Computed values

According to LC-ωPBE-D3(BJ)/SMD//B3LYP-D4, water-induced Si–O bond scission in aqueous Si(OSiH3)F2-OSiH3 (a molecular model of SiO2) (associative route in pure H₂O, 2 explicit waters in addition to the reactants) (remark: this method missed its lab check) has a ΔG(separated reactants → product complex) at 25 °C of 31.6 kJ/mol.
At the LC-ωPBE-D3(BJ)/SMD//B3LYP-D4 level, the Si–O bond-breaking reaction of H3PO4 with the zirconium silicate cluster Si(OH)3-OZr(OH)3 in water (3 extra explicit H2O, [etchant] = 1 M, associative pathway) (remark: this method missed its lab check; includes the metal's uptake of water; the metal may hold too few waters; forms with a further bridge, which can be much lower, were left out) shows a ΔG(separated reactants → product complex) at 25 °C of -34.3 kJ/mol.